{"formula": "La5Sn3As", "sg": "P63/mcm", "case": "119Sn Mössbauer spectrum", "xc": "DFT-r2SCAN", "Sn isomer shift δ (vs. CaSnO3 or SnO2) [mm/s]": 1.91, "ΔEQ(Sn) [mm/s]": -0.90, "Vzz(Sn) [×10²¹ V/m²]": 10.8, "asymmetry parameter of the electric field gradient at Sn": 0.01}
{"formula": "intermetallic In4Sn", "sg": "C2/m", "case": "Mössbauer signal from 119Sn nuclei", "xc": "DFT-r2SCAN", "Sn isomer shift δ (vs. CaSnO3 or SnO2) [mm/s]": 2.88}
{"formula": "KZnSnTe3", "sg": "P21/m", "case": "119Sn Mössbauer spectrum", "xc": "r2SCAN+rVV10", "Sn isomer shift δ (vs. CaSnO3 or SnO2) [mm/s]": 2.79, "ΔEQ(Sn) [mm/s]": -0.17, "Vzz(Sn) [×10²¹ V/m²]": 1.92, "asymmetry parameter of the electric field gradient at Sn": 0.76}
{"formula": "intermetallic Ga6Sn", "sg": "P4/nbm", "case": "Mössbauer signal from 119Sn nuclei", "xc": "DFT-r2SCAN", "Sn isomer shift δ (vs. CaSnO3 or SnO2) [mm/s]": 3.14, "ΔEQ(Sn) [mm/s]": 0.10}
{"formula": "intermetallic Ba2In6Sn", "sg": "P-3m1", "case": "Mössbauer signal from 119Sn nuclei", "xc": "DFT-r2SCAN", "Sn isomer shift δ (vs. CaSnO3 or SnO2) [mm/s]": 2.19, "ΔEQ(Sn) [mm/s]": 0.17, "Vzz(Sn) [×10²¹ V/m²]": -2.06, "asymmetry parameter of the electric field gradient at Sn": 0.00}
{"formula": "lead europium tin telluride PbEu2SnTe4", "sg": "P4/mmm", "case": "Mössbauer signal from 119Sn nuclei", "xc": "r2SCAN+rVV10", "Sn isomer shift δ (vs. CaSnO3 or SnO2) [mm/s]": 3.60, "ΔEQ(Sn) [mm/s]": -0.09, "Vzz(Sn) [×10²¹ V/m²]": 1.08, "asymmetry parameter of the electric field gradient at Sn": 0.06}
{"formula": "Li2ThSnSe4", "sg": "P2/m", "case": "119Sn Mössbauer spectrum", "xc": "r2SCAN+rVV10", "Sn isomer shift δ (vs. CaSnO3 or SnO2) [mm/s]": 3.94, "ΔEQ(Sn) [mm/s]": -0.21, "Vzz(Sn) [×10²¹ V/m²]": 2.46, "asymmetry parameter of the electric field gradient at Sn": 0.40}
{"formula": "Mg3Zn8Sn", "sg": "P3m1", "case": "119Sn Mössbauer spectrum", "xc": "DFT-r2SCAN", "Sn isomer shift δ (vs. CaSnO3 or SnO2) [mm/s]": 2.63, "ΔEQ(Sn) [mm/s]": -0.05, "Vzz(Sn) [×10²¹ V/m²]": 0.65, "asymmetry parameter of the electric field gradient at Sn": 0.00}
{"formula": "intermetallic LaCuSn", "sg": "P63/mmc", "case": "Mössbauer signal from 119Sn nuclei", "xc": "DFT-r2SCAN", "Sn isomer shift δ (vs. CaSnO3 or SnO2) [mm/s]": 1.71, "ΔEQ(Sn) [mm/s]": 0.25, "Vzz(Sn) [×10²¹ V/m²]": -3.04, "asymmetry parameter of the electric field gradient at Sn": 0.00}
{"formula": "lithium tin fluoride LiSnF3", "sg": "R3m", "case": "Mössbauer signal from 119Sn nuclei", "xc": "DFT-r2SCAN", "Sn isomer shift δ (vs. CaSnO3 or SnO2) [mm/s]": 3.63, "ΔEQ(Sn) [mm/s]": 2.12, "Vzz(Sn) [×10²¹ V/m²]": -25.6, "asymmetry parameter of the electric field gradient at Sn": 0.00}
{"formula": "intermetallic Mg6RhSn2", "sg": "P-62m", "case": "Mössbauer signal from 119Sn nuclei", "xc": "DFT-r2SCAN", "Sn isomer shift δ (vs. CaSnO3 or SnO2) [mm/s]": 2.13, "ΔEQ(Sn) [mm/s]": -1.82, "Vzz(Sn) [×10²¹ V/m²]": 21.9, "asymmetry parameter of the electric field gradient at Sn": 0.00}
{"formula": "Y2MgSn2", "sg": "P4/mbm", "case": "119Sn Mössbauer spectrum", "xc": "DFT-r2SCAN", "Sn isomer shift δ (vs. CaSnO3 or SnO2) [mm/s]": 1.83, "ΔEQ(Sn) [mm/s]": -1.38, "Vzz(Sn) [×10²¹ V/m²]": 14.8, "asymmetry parameter of the electric field gradient at Sn": 0.89}
{"formula": "intermetallic La2MgCoSn", "sg": "P4/mmm", "case": "Mössbauer signal from 119Sn nuclei", "xc": "DFT-r2SCAN", "Sn isomer shift δ (vs. CaSnO3 or SnO2) [mm/s]": 1.99, "ΔEQ(Sn) [mm/s]": 0.76, "Vzz(Sn) [×10²¹ V/m²]": -9.23, "asymmetry parameter of the electric field gradient at Sn": 0.00}
{"formula": "KAcSnSe3", "sg": "P21/m", "case": "119Sn Mössbauer spectrum", "xc": "r2SCAN+rVV10", "Sn isomer shift δ (vs. CaSnO3 or SnO2) [mm/s]": 2.87, "ΔEQ(Sn) [mm/s]": 0.95, "Vzz(Sn) [×10²¹ V/m²]": -11.4, "asymmetry parameter of the electric field gradient at Sn": 0.06}
{"formula": "BaPt5Sn2", "sg": "Immm", "case": "119Sn Mössbauer spectrum", "xc": "DFT-r2SCAN", "Sn isomer shift δ (vs. CaSnO3 or SnO2) [mm/s]": 1.58, "ΔEQ(Sn) [mm/s]": -1.10, "Vzz(Sn) [×10²¹ V/m²]": 13.2, "asymmetry parameter of the electric field gradient at Sn": 0.17}
{"formula": "C10H22Cl4Se2Sn", "sg": "C2/c", "case": "Mössbauer signal from 119Sn nuclei", "xc": "r2SCAN+rVV10", "Sn isomer shift δ (vs. CaSnO3 or SnO2) [mm/s]": 0.94, "ΔEQ(Sn) [mm/s]": 0.14, "Vzz(Sn) [×10²¹ V/m²]": 1.49, "asymmetry parameter of the electric field gradient at Sn": 0.97}